Computed values

Co_{In} in bixbyite In2O3 (No. 206) (at the In site with 6 O neighbors (average distance 2.18 Å), spin moment 3 μB in the +1 charge state and 4 μB in the 0 charge state, with the +1 charge state in a metastable structure) was studied in r²SCAN (remark: the spin is unsure; a lower electronic state was found), where its ΔQ (+1/0) equals 2.65 amu^½ Å and its largest shift in atomic position between the relaxed +1 and 0 charge states equals 0.28 Å.

The Sn_{Si}–V_{Si} complex in low quartz (O2Si) (spin state with total moment 0 μB for defect charge -2 and 1 μB for defect charge -3) was studied in HSE (remark: the same atoms are lower as another defect; it has rearranged away from the named sites; one charge is never the lowest (negative U); an unsure charge correction), where its ΔQ (-2/-3) equals 10.36 amu^½ Å and its largest shift in atomic position between the relaxed -2 and -3 charge states equals 1.21 Å.

Within r²SCAN, Sn on Zn's site in zinc-blende ZnSe (F-43m) (net spin 0 μB at charge +2 and 1 μB at charge +1) is found to have a ΔQ (+2/+1) of 2.96 amu^½ Å and a largest shift in atomic position between the relaxed +2 and +1 charge states of 0.14 Å.

O_{N} in AlN (spin state with total moment 1 μB for defect charge 0 and 0 μB for defect charge -1) was studied in HISS (remark: one charge is never the lowest (negative U)), where its ΔQ (0/-1) equals 3.88 amu^½ Å and its largest shift in atomic position between the relaxed 0 and -1 charge states equals 0.76 Å.